Simulation summary

Within r2SCAN meta-GGA, CaRh$_2$B$_2$ in Fddd, No. 70 is found to have a Drude plasma frequency of 2.32 eV, a root-mean-square Fermi velocity of 4.39 ×10⁵ m/s, a product of electrical resistivity ρ and carrier mean free path λ of 41.9 ×10⁻¹⁶ Ω m², a plasma frequency along the direction where it is lowest of 1.81 eV, a largest principal plasma frequency of 2.61 eV and a resistivity × MFP along the best axis of 33.2 ×10⁻¹⁶ Ω m².

Within r2SCAN meta-GGA, Nb$_3$Mo$_5$ in Im$\bar{3}$m, No. 229 is found to have a Drude plasma frequency of 7.55 eV, a root-mean-square Fermi velocity of 8.41 ×10⁵ m/s and a product of electrical resistivity ρ and carrier mean free path λ of 7.73 ×10⁻¹⁶ Ω m².

Within r2SCAN meta-GGA, ZrPdZnAl in F$\bar{4}$3m, No. 216 is found to have a Drude plasma frequency of 5.19 eV, a root-mean-square Fermi velocity of 7.32 ×10⁵ m/s and a product of electrical resistivity ρ and carrier mean free path λ of 13.4 ×10⁻¹⁶ Ω m².

Ca$_4$AuSn$_8$ in Pmm2, No. 25 was studied in r2SCAN meta-GGA, where its Drude plasma frequency equals 4.25 eV, its root-mean-square Fermi velocity equals 6.52 ×10⁵ m/s, its product of electrical resistivity ρ and carrier mean free path λ equals 19.3 ×10⁻¹⁶ Ω m², its plasma frequency along the direction where it is lowest equals 2.60 eV, its largest principal plasma frequency equals 4.89 eV and its resistivity × MFP along the best axis equals 14.8 ×10⁻¹⁶ Ω m².